Calculated properties

Calculations on Cd1 Ge1 In3 N5 [C2221, #20] with r²SCAN yield a cohesive energy of 3.69 eV/atom.